First-principles data

formula, symmetry, method, remark, formation energy per atom [eV atom⁻¹]
Pt3S3TeSe2, Cm, rVV10, -, -0.4
ScZrRuGa, P4mm, r2SCAN+SOC, -, -0.7
InZnZr₄, C2/m, DFT (LDA), doubtful: it includes the strain energy of another functional's geometry, -0.2
CoCu₃NiRuW₂, C2/m, AM05, doubtful: it includes the strain energy of another functional's geometry, 0.3
MgHgSe2, Cm, DFT (LDA), doubtful: it includes the strain energy of another functional's geometry, -0.7
AlF₅V, Immm, hybrid DFT (HSE06), -, -3.5
IrRu₂Sc₃, P3̄m1, MS-PBEl, doubtful: it includes the strain energy of another functional's geometry, -0.7
TaTiCo4Al10, C2/m, SevenNet-0 (machine-learned potential), -, -0.3
BaGa₂Pt, R3̄m, SevenNet-l3i5 (machine-learned potential), -, -0.7
Ge2Si7C3, Cm, hybrid DFT (HSE06), doubtful: it includes the strain energy of another functional's geometry, 0.3
IrV₃Zr₂, P6₃/mmc, PET-OMAD-S (machine-learned potential), -, -0.4
CuPt₂Zn, R3̄m, r2SCAN+SOC, doubtful: it includes the strain energy of another functional's geometry, -0.3
VCoNi2Si5, Imm2, DFT (LDA), doubtful: it includes the strain energy of another functional's geometry, -0.4
CaTi2Ir2, I4/mmm, r2SCAN+SOC, doubtful: it includes the strain energy of another functional's geometry, -0.8
SeTeW, Pmmn, r2SCAN+rVV10, -, -0.3
AlAs₃Sc₄Se₃, Pmm2, PET-OMat-S (machine-learned potential), -, -1.0
Ba₂Ga₂SrZn₂, R3̄m, hybrid DFT (HSE06), doubtful: it includes the strain energy of another functional's geometry, -0.3
Cu₂SSeTeZr, C2/m, r2SCAN+rVV10, doubtful: it includes the strain energy of another functional's geometry, -0.8
Au₂PtSc₄Zn, R3̄m, DFT (r2SCAN), -, -0.9
Al₈MoNiTaTi, P3m1, PET-OMat-S (machine-learned potential), -, -0.3
Ge₂Pd₂Th, I4/mmm, MS-PBEl, doubtful: it includes the strain energy of another functional's geometry, -0.9
Ti8Si2C3N, Cm, DFT (PBEsol), -, -1.0
NbTe2, P-6m2, PET-OMAD-S (machine-learned potential), doubtful: it includes the strain energy of another functional's geometry, -0.5
La₂PSe, C2/c, hybrid DFT (HSE06), doubtful: it includes the strain energy of another functional's geometry, -2.1
As₄Au₄BiPd₄Sb₃Sr₄, I4mm, SevenNet-0 (machine-learned potential), -, -0.6
Hf₆P₃S₂Se₄, C2/m, rev-vdW-DF2, -, -1.4
OPbS, P2₁3, DFT (PBEsol), -, -0.4
Cl₅Cs₂MoO, I4mm, DFT (LDA), doubtful: it includes the strain energy of another functional's geometry, -1.9
Ni₂RhZn₃, P4/mmm, AM05, doubtful: it includes the strain energy of another functional's geometry, -0.3
AgF₅K, C2/m, r2SCAN+D3(BJ), -, -1.7
As₃GaIn₄Sb₂, R3m, DFT (LDA), doubtful: it includes the strain energy of another functional's geometry, -0.1
Au₂Ti, I4/mmm, vdW-DF2, doubtful: it includes the strain energy of another functional's geometry, -0.2